Computed values

RPA@r2SCAN gives hexagonal Si1 Te2 (P63/mmc, #194) a ΔE vs. 1T structure of 252.1 meV/atom.